formula & symmetry & case & functional & remark & result \\
\hline
Mn$_2$Fe$_2$NiPd$_2$ & I4mm & - & r²SCAN & - & net magnetization 1.5 μB/atom \\
(010)-oriented SrMnZrN$_3$ surface & P2$_1$/m & 9.9 Å film & HISS & - & max. atomic spin moment m$_s$ 2.780 μB \\
Sr2TaNbO6 & P4/mmm & neutral O vacancy (next to 1 Nb and 1 Ta), 30-atom cell & PBEsol+DMFT & - & largest persistent d-electron local moment in the paramagnet 0.325 μB; maximum instantaneous local moment of a d shell 1.640 μB \\
(11$\bar{2}$0)-oriented AlBAs$_2$ surface & R3m & 7.3 Å film & HSE & - & electron affinity χ 4.2 eV \\
(10$\bar{1}$0)-oriented ZrPtSi surface & P6$_3$mc & 14.6 Å film & r²SCAN & - & electronic DOS in a window of about ±0.2 eV centered on the Fermi energy 0.425 states/eV per atom \\
(100)-oriented Ta$_8$Ru surface & I4/mmm & 9.7 Å film & r2SCAN+SOC & - & calculated band gap 0.0 eV \\
Au$_5$In$_3$ & Cmcm & lead substituting for indium (Pb$_{In}$) (7-fold site), 1 in 12 & GGA-PBEsol & - & a 8.524 Å; lattice parameter b 7.337 Å; lattice parameter c 10.17 Å; ⟨d⟩ from the doped site to its 7 NNs 2.966 Å; relative change in mean atomic volume 1.174 % \\
Cs2AlH4F & P4/mmm & - & SevenNet-l3i5 (machine-learned potential) & - & formation energy per atom -0.8 eV per atom \\
Pb6STe5 & P-1 & neutral Pb vacancy (next to 2 S and 4 Te), 24-atom cell, from the pure elements & GGA-PBEsol & - & formation energy 1.9 eV \\
CaYPt4In2 & P-6m2 & neutral Ca interstitial, 32-atom cell, from the pure elements & HSE & doubtful: it includes the strain energy of another functional's geometry & formation energy 0.6 eV \\
Mo$_4$C$_3$ & R3m & - & HSE & doubtful: the average over energy may be far from the value at the Fermi level itself, and can even change the other way & electronic DOS in a window of about ±0.4 eV centered on the Fermi energy 0.429 states/eV per atom \\
HfNb$_3$V$_2$N$_6$ & P3m1 & lead substituting for hafnium (Pb$_{Hf}$), 1 in 4 & HSE & - & substitutional energy 7.1 eV \\
RuPd$_3$Si$_2$Ge$_2$ & Pm & - & optPBE-vdW & - & formation energy per atom -0.4 eV per atom \\
BaPd$_4$SnP$_2$ & P4/mmm & neutral palladium vacancy (V$_{Pd}$), 32-atom cell & GGA-PBEsol & - & electronic DOS in a window of about ±0.4 eV centered on the Fermi energy 0.544 states/eV per atom \\
MgIr2Sn2 & - & (10-10) film, about 12 Å thick (on the ordered crystal's own axes), with Pt for the outermost Ir & optB88-vdW & - & E$_{vac}$ − E$_F$ 4.8 eV \\
Ag2ZnSnS4 & I-4 & Pb substituting for Sn, 1 in 4 & SCAN & doubtful: it includes the strain energy of another functional's geometry & substitutional energy 1.1 eV \\
Ni3Ti-type TiPd$_3$ & - & gold substituting for titanium (Au$_{Ti}$) (site 2 of 2), 1 in 12 & r2SCAN+rVV10 & doubtful & substitutional energy 1.6 eV \\
(100)-oriented MgAuZn$_2$ surface & I$\bar{4}$m2 & 12.2 Å film & GGA-PBEsol & - & surface energy σ 1.1 J/m2 \\
(10$\bar{1}$0)-oriented HfTaN$_2$ surface & P$\bar{3}$m1 & 10.3 Å film & r2SCAN+SOC & - & surface energy σ 0.1 J/m2 \\
ZnO & F-43m & Mn substituting for Zn, 1 in 27 & r²SCAN & - & substitutional energy -0.4 eV \\
TaPd$_2$ & Immm & - & HSE & - & electronic DOS in a window of about ±0.2 eV centered on the Fermi energy 0.471 states/eV per atom; mean magnitude of the group velocity on the Fermi surface 6.228 10⁵ m/s \\
titanium ditelluride & P6$_3$mc & - & r2SCAN+D3(BJ)-ATM+SOC & - & electronic DOS in a window of about ±0.2 eV centered on the Fermi energy 0.451 states/eV per atom \\
hcp aluminum & P6$_3$/mmc & - & HSE & - & electronic DOS in a window of about ±0.2 eV centered on the Fermi energy 0.366 states/eV per atom; mean magnitude of the group velocity on the Fermi surface 16.55 10⁵ m/s \\
Mo$_2$Rh$_3$Co$_3$ & P$\bar{6}$m2 & neutral cobalt-on-molybdenum antisite (Co$_{Mo}$) (site 2 of 2), 24-atom cell & HSE & - & electronic DOS in a window of about ±0.4 eV centered on the Fermi energy 0.402 states/eV per atom; electron spin polarization in an energy window around E$_F$ 14.96 %; net spin magnetization integrated over the cell 18.47 μB; max. atomic spin moment m$_s$ 2.459 μB \\